[PBE] In₂Ga₅AlN₈ (No. 156), +1.6% equibiaxial strain in (0001): hole mass (harmonic mean over directions) = 0.531 m_e, energy relative to the unstrained cell = 6.408 meV/atom, mean in-plane stress, positive in tension = 5.025 GPa
[optB86b-vdW] WMo3S8 (Pmm2), +3% biaxial strain in the (010) plane: hole mass (harmonic mean over directions) = 0.653 m_e
[PBEsol] InGaAl₄As₆ (No. 21), +2.4% equibiaxial strain in (001): hole mass (harmonic mean over directions) = 0.148 m_e, energy relative to the unstrained cell = 8.021 meV/atom, mean in-plane stress, positive in tension = 2.240 GPa
[revPBE] ScBiO₂S (No. 107): hole mass (harmonic mean over directions) = 0.610 m_e
[r2SCAN] GaAlAs₂ (No. 8): hole mass (harmonic mean over directions) = 0.236 m_e
[r2SCAN] AsB₃O₆ (No. 5), +3% axial strain along [001] at fixed cross-section: hole mass (harmonic mean over directions) = 3.363 m_e, energy relative to the unstrained cell = 4.907 meV/atom, uniaxial stress, positive in tension = 5.180 GPa
[PBEsol] antiperovskite Na₃OCl, +2% biaxial strain in (111), no Poisson relaxation: hole mass (harmonic mean over directions) = 1.810 m_e, energy relative to the unstrained cell = 3.273 meV/atom, mean in-plane stress, positive in tension = 1.528 GPa
[LDA] SnSc₂Te₄, 2D sheet: hole mass (harmonic mean over directions) = 0.355 m_e
[WC] SnS, 2D sheet: hole mass (harmonic mean over directions) = 0.157 m_e
[r2SCAN] Pb3WO5BrCl (Cmcm): hole mass (harmonic mean over directions) = 0.834 m_e
[TPSS] HgSO₄ (No. 216) (remark: doubtful): hole mass (harmonic mean over directions) = 6.830 m_e
[PBE] GaAl₂PAs₂ (No. 8), -0.75% equibiaxial strain in (001): hole mass (harmonic mean over directions) = 0.222 m_e, energy relative to the unstrained cell = 1.119 meV/atom, mean in-plane stress, positive in tension = -1.015 GPa
[r2SCAN+D3(BJ)] Ga₅AlN₆ (No. 146), +1% axial strain along [0001] at fixed cross-section: hole mass (harmonic mean over directions) = 0.556 m_e
[r2SCAN] Pb₃HfZr₂O₉ (No. 65) (remark: doubtful): hole mass (harmonic mean over directions) = 0.552 m_e
[PBE] InGa₂AlO₆ (No. 8), uniaxially strained by -2% along [001] (remark: doubtful): hole mass (harmonic mean over directions) = 3.089 m_e
[PBE+D3(BJ)] bayerite H₃AlO₃, -3% equibiaxial strain in (100): hole mass (harmonic mean over directions) = 1.317 m_e, energy relative to the unstrained cell = 10.68 meV/atom, mean in-plane stress, positive in tension = -7.690 GPa
[r2SCAN] Mg₂Cd₂ZnHgTe₆ (No. 5), +1% biaxial strain in (100), no Poisson relaxation: hole mass (harmonic mean over directions) = 0.259 m_e, energy relative to the unstrained cell = 1.789 meV/atom, mean in-plane stress, positive in tension = 0.835 GPa
[PBEsol+D3] H₁₂CuSnN₂O₆ (No. 2), +3% biaxial strain in (100), no Poisson relaxation (remark: doubtful): hole mass (harmonic mean over directions) = 3.330 m_e
[PBE+D4] cubic RbCdF₃ (remark: doubtful): hole mass (harmonic mean over directions) = 0.981 m_e
[PBEsol] HfZrGe₂O₈ (No. 38) (remark: doubtful): hole mass (harmonic mean over directions) = 1.539 m_e
[LDA] MgCd₃S₂Se₂ (No. 156): hole mass (harmonic mean over directions) = 0.292 m_e
[PBEsol] CdMnCl₄, 2D sheet (remark: doubtful): hole mass (harmonic mean over directions) = 1.369 m_e
[PBEsol] CsKHCl (No. 99), uniaxially strained by -1.2% along [001]: hole mass (harmonic mean over directions) = 1.044 m_e, energy relative to the unstrained cell = 0.337 meV/atom, uniaxial stress, positive in tension = -0.231 GPa
[PBEsol] InYAl₂N₄ (No. 111): hole mass (harmonic mean over directions) = 1.348 m_e